[DFT-PBEsol] scandium tantalate (ScTaO4) (space group C2/c), at the lattice parameters of YTaO4: average nearest-neighbour interatomic distance = 1.979 Å, Sc-site bond length averaged over the 8 nearest neighbours = 2.348 Å
[DFT (r2SCAN)] MgCdZnS3 (space group P3m1), (0001)-plane biaxial strain: -3.6%, cell clamped out of plane: average nearest-neighbour interatomic distance = 2.356 Å, min. Cd–1NN distance = 2.469 Å, largest Cd–ligand distance in the first coordination shell = 2.479 Å
[DFT-PBEsol] Sc4IrAu (space group P4/mmm), at the lattice parameters of Ti4IrAu: average nearest-neighbour interatomic distance = 2.683 Å, average distance from the Sc site to its first coordination shell = 2.873 Å
[DFT (r2SCAN)] CoPtW2P4 (space group P-3m1), at the lattice parameters of CoNiW2P4: average nearest-neighbour interatomic distance = 2.333 Å, Pt-site bond length averaged over the 6 nearest neighbours = 2.406 Å
[DFT-PBEsol] Nb5Zn (space group P-62m), at the lattice parameters of Zr5Zn: average nearest-neighbour interatomic distance = 3.062 Å, Nb-site bond length averaged over the 12 nearest neighbours = 3.091 Å
[DFT (r2SCAN)] Sc6CoNi3Zn2 (space group I4mm), (001)-plane biaxial strain: +1.6%, cell clamped out of plane: average nearest-neighbour interatomic distance = 2.771 Å, min. Zn–1NN distance = 2.881 Å, largest Zn–ligand distance in the first coordination shell = 3.316 Å
[DFT (r2SCAN)] ordered Ba0.75Ca0.25O (space group Cmmm), at the lattice parameters of Sr3CaO4: average nearest-neighbour interatomic distance = 2.459 Å, Ba-site bond length averaged over the 6 nearest neighbours = 2.585 Å
[DFT-PBEsol] AlIn3Se4 (space group Pm-3m), on the lattice of AlIn3Te4: average nearest-neighbour interatomic distance = 3.037 Å, Se-site bond length averaged over the 6 nearest neighbours = 3.037 Å